First-principles data

With WC, we obtain for As substituting for Mg (4-fold site) in Mg3Nb6O11 [P-3m1] (1 in 6) (remark: doubtful: it includes the strain energy of another functional's geometry) a substitution energy of 5.9 eV.

Calculations on a nanosheet of MoTlOI$_4$ [C2, #5] (thickness 1 layer) with rVV10 (remark: not the ground state) yield a cleavage energy of 0.3 J/m^2.

Calculations on wolframite-type ScTaO$_4$(110) surface (d$_{slab}$ = 11.0 Å) with hybrid DFT (HSE06) yield a mean NN distance of 1.904 Å, a distance between the top and bottom atomic planes of the slab of 9.710 Å and a minimum interatomic distance of 1.845 Å.

Calculations on neutral antisite magnesium on the yttrium sublattice in Mg$_4$YPt$_2$ [P4$_2$/mnm, #136] (supercell size: 28 atoms, reference: pure elements) with MACE-MPA-0 (machine-learned potential) yield a defect formation enthalpy ΔH$_f$ of 1.1 eV.

Calculations on Mg$_5$S$_3$TeSe [Imm2, #44] with MS2 (remark: doubtful: it includes the strain energy of another functional's geometry) yield a mixing energy relative to Mg$_5$S$_3$Se$_2$ and Mg$_5$S$_3$Te$_2$ in the Immm structure of 13.17 meV per atom.

With hybrid DFT (HSE06), we obtain for BaIn$_2$Te$_4$(101) surface [P4/nbm, #125] (d$_{slab}$ = 13.6 Å) a calculated E$_g$^dir of 1.783 eV.

With HSE12, we obtain for the (010) surface of Y2IrNi [Amm2] (11.6 Å film) a density of states N(E) averaged over approximately E$_F$ ± 0.2 eV of 0.437 states/eV per atom.

With PET-OMat-S (machine-learned potential), we obtain for the (100) surface of HgSe [Pmn21] (7.9 Å film) (remark: doubtful: the cells may differ in a second way, such as a distortion that only some of them made, so their differences needn't come from the stated change) a surface formation energy of -0.1 J/m^2.

Calculations on nitrogen incorporated on the oxygen sublattice (next to 2 Sb) in Ba$_3$AlSb$_2$O$_9$ [P$\bar{3}$m1, #164] (1/18 substitution) with DFT (r2SCAN) yield a substitution energy of 3.4 eV.

Calculations on Hf$_3$Si [I4/mmm, #139] with DFT (PBEsol) yield a density of states N(E) averaged over approximately E$_F$ ± 0.2 eV of 0.768 states/eV per atom and a mean carrier speed at the Fermi energy of 3.525 10⁵ m/s.

Calculations on Ba3SrIr2O9 [P-3m1] with DFT (r2SCAN) yield a magnetization M of 0.3 μB per atom.

With HSE12, we obtain for HfZr$_2$TaSe$_8$ [P2/m, #10] a density of states N(E) averaged over approximately E$_F$ ± 0.4 eV of 0.223 states/eV per atom.

With hybrid DFT (HSE06), we obtain for gadolinium incorporated on the hafnium sublattice in HfO$_2$ [P4$_2$/nmc, #137] (1/8 substitution) a calculated largest E$_g$ near the Fermi energy of 6.042 eV, a calculated E$_{LUMO}$ − E$_{HOMO}$ of 0.000 eV, a M$_{tot}$ per cell of 6 μ_B and a max. atomic spin moment m$_s$ of 6.821 μ_B. In the lab, undoped HfO2 (phase not stated) shows a band gap of 5.68 eV.

Calculations on Co$_3$Al(11$\bar{2}$0) surface [P$\bar{6}$m2, #187] (d$_{slab}$ = 3.8 Å) with DFT (r2SCAN) yield a density of states N(E) averaged over approximately E$_F$ ± 0.2 eV of 0.707 states/eV per atom, a near-E$_F$ spin polarization of -52.28 % and a max. atomic spin moment m$_s$ of 2.061 μ_B.

Calculations on a nanosheet of LiSnBr$_3$ [Cmc2$_1$, #36] (thickness 1 layer) with hybrid DFT (HSE06) yield a calculated E$_g$^dir of 3.810 eV.

With r²SCAN+SOC, we obtain for a neutral arsenic vacancy defect (site 1 of 2) in Sc$_5$TiAs$_6$ [C2/m, #12] (supercell size: 36 atoms, reference: pure elements) (remark: doubtful: it includes the strain energy of another functional's geometry) a defect formation enthalpy ΔH$_f$ of 3.5 eV.

Calculations on K$_2$Se$_5$(010) surface [C2/m, #12] (d$_{slab}$ = 12.4 Å) with hybrid DFT (HSE06) yield a surface formation energy of 0.2 J/m^2.

Calculations on La2Bi2O4TeSe [Pm] with PBEsol+D3(BJ) (remark: doubtful: it includes the strain energy of another functional's geometry) yield a mixing energy relative to LaBiO$_2$Se and LaBiO$_2$Te in the P21/m structure of 9.186 meV per atom.

Calculations on NbPt$_6$Ni$_2$(100) surface [C2/m, #12] (d$_{slab}$ = 5.5 Å) with HSE12s yield a work function Φ of 4.9 eV.

Calculations on Pb$_2$ZnO$_2$Cl$_2$ [C2/m, #12] with TASK yield a direction-averaged hole mass m$_h$ (harmonic mean) of 1.101 m_e.

With r²SCAN+rVV10, we obtain for neutral antisite molybdenum on the selenium sublattice (site 4 of 4) in TaNb$_2$MoSe$_8$ [Pmm2, #25] (24-atom supercell) a density of states N(E) averaged over approximately E$_F$ ± 0.4 eV of 0.449 states/eV per atom.

Calculations on MgAg$_2$Zn [Fm$\bar{3}$m, #225] with hybrid DFT (HSE06) yield a density of states N(E) averaged over approximately E$_F$ ± 0.4 eV of 0.249 states/eV per atom.

Calculations on CoPt(001) surface [P4/nmm, #129] (d$_{slab}$ = 7.2 Å) with DFT (r2SCAN) yield a work function Φ of 5.5 eV.

With DFT (PBEsol), we obtain for tellurium incorporated on the selenium sublattice (next to 1 Ca and 5 La) in CaLa$_4$Se$_5$ [I4/m, #87] (1/15 substitution) a substitution energy of 1.0 eV.

Calculations on Rh$_3$Bi$_2$S$_2$ [R$\bar{3}$m, #166] with DFT (PBEsol) yield a density of states N(E) averaged over approximately E$_F$ ± 0.4 eV of 0.503 states/eV per atom.

Calculations on α-UB$_2$C(001) surface (d$_{slab}$ = 4.1 Å) with hybrid DFT (HSE06) yield a density of states N(E) averaged over approximately E$_F$ ± 0.2 eV of 0.263 states/eV per atom.

Calculations on a film, in (110) orientation, of Ta$_3$Ag$_2$ (approximately 7 Å thick, with Cu on the outermost Ag sites) with DFT (r2SCAN) yield a density of states N(E) averaged over approximately E$_F$ ± 0.2 eV of 0.663 states/eV per atom.

With hybrid DFT (HSE06), we obtain for PtNi$_3$(11$\bar{2}$0) surface [R$\bar{3}$m, #166] (d$_{slab}$ = 5.2 Å) a density of states N(E) averaged over approximately E$_F$ ± 0.2 eV of 0.328 states/eV per atom, a near-E$_F$ spin polarization of -13.02 % and a max. atomic spin moment m$_s$ of 1.181 μ_B.

Calculations on Ag$_2$HgGeSe$_3$Te(010) surface [Cm, #8] (d$_{slab}$ = 12.6 Å) with HSE12 yield an ionization energy of 6.4 eV.

With HISS, we obtain for Li$_4$SrAs$_2$(11$\bar{2}$0) surface [R$\bar{3}$m, #166] (d$_{slab}$ = 10.9 Å) an ionization energy of 4.4 eV.

Calculations on Si substituting for Al in Pt3Al [I4/mcm] (1 in 8) with DFT (PBEsol) yield a substitution energy of 0.8 eV.

With hybrid DFT (HSE06), we obtain for a neutral Sb-on-As antisite in In7As2Sb5 [C2/m] (42-atom cell, from the pure elements) (remark: doubtful: it includes the strain energy of another functional's geometry) a defect formation enthalpy ΔH$_f$ of 0.2 eV.